Computed values

According to DFT-r2SCAN, monoclinic TaScSr2O6 in P2_1/c, #14 has a bandgap pressure coefficient αP of 17.6 meV/GPa, a calculated band gap volume deformation potential of -2.89 eV, a calculated volume deformation potential of the minimum direct band gap of -3.01 eV and a hydrostatic bulk modulus of 165 GPa.

According to DFT-r2SCAN, TiSn(BO3)2 in R-3 has a bandgap pressure coefficient αP of -52.7 meV/GPa, a calculated band gap volume deformation potential of 5.81 eV, a calculated volume deformation potential of the minimum direct band gap of 5.80 eV and a hydrostatic bulk modulus of 110 GPa.

At the DFT-r2SCAN level, cubic ReTeS in F-43m, #216 shows a bandgap pressure coefficient αP of 24.5 meV/GPa, a calculated band gap volume deformation potential of -1.97 eV, a calculated volume deformation potential of the minimum direct band gap of -0.30 eV and a hydrostatic bulk modulus of 80.3 GPa.

According to DFT-r2SCAN, hexagonal Pr4NS3Cl3 in P6_3mc, #186 (remark: 4f levels left out) has a bandgap pressure coefficient αP of -4.7 meV/GPa, a calculated band gap volume deformation potential of 0.29 eV, a calculated volume deformation potential of the minimum direct band gap of 0.36 eV and a hydrostatic bulk modulus of 61.7 GPa.

At the DFT-r2SCAN level, orthorhombic NbTmSr2O6 in Imm2, #44 (remark: 4f levels left out) shows a bandgap pressure coefficient αP of 12.7 meV/GPa, a calculated band gap volume deformation potential of -1.85 eV, a calculated volume deformation potential of the minimum direct band gap of -1.85 eV and a hydrostatic bulk modulus of 145 GPa.

At the DFT-r2SCAN level, cubic GeV4Te4S4 in F-43m, #216 shows a bandgap pressure coefficient αP of -9.6 meV/GPa, a calculated band gap volume deformation potential of 0.39 eV, a calculated volume deformation potential of the minimum direct band gap of -0.63 eV, a logarithmic derivative of the magnetic moment with respect to volume of 1.24 and a hydrostatic bulk modulus of 40.2 GPa.

According to DFT-r2SCAN, antiperovskite Ca3SnO in Pm-3m has a bandgap pressure coefficient αP of -27.3 meV/GPa, a calculated band gap volume deformation potential of 1.65 eV, a calculated volume deformation potential of the minimum direct band gap of 1.65 eV and a hydrostatic bulk modulus of 60.4 GPa.

At the r2SCAN+U level, La5CoRe3O16 in P-1 shows a bandgap pressure coefficient αP of -5.1 meV/GPa, a calculated band gap volume deformation potential of 0.76 eV, a calculated volume deformation potential of the minimum direct band gap of 0.50 eV, a logarithmic derivative of the magnetic moment with respect to volume of 0.12 and a hydrostatic bulk modulus of 150 GPa.

At the DFT-r2SCAN level, stillwellite-type LaGeBO5 in P3_1, #144 shows a bandgap pressure coefficient αP of 26.3 meV/GPa, a calculated band gap volume deformation potential of -3.73 eV, a calculated volume deformation potential of the minimum direct band gap of -3.41 eV and a hydrostatic bulk modulus of 142 GPa.

At the DFT-r2SCAN level, orthorhombic Pb3Li14K2O14 in Immm, #71 shows a bandgap pressure coefficient αP of 60.5 meV/GPa, a calculated band gap volume deformation potential of -4.69 eV, a calculated volume deformation potential of the minimum direct band gap of -4.55 eV and a hydrostatic bulk modulus of 77.5 GPa.

According to DFT-r2SCAN, tetragonal spinel LiZnNbO4 in P4322 has a bandgap pressure coefficient αP of 8.4 meV/GPa, a calculated band gap volume deformation potential of -1.05 eV, a calculated volume deformation potential of the minimum direct band gap of -1.54 eV and a hydrostatic bulk modulus of 125 GPa.

At the r2SCAN+rVV10 level, Rb6AlSb3 in P21/m shows a bandgap pressure coefficient αP of 136 meV/GPa, a calculated band gap volume deformation potential of -2.14 eV, a calculated volume deformation potential of the minimum direct band gap of -2.95 eV and a hydrostatic bulk modulus of 15.8 GPa.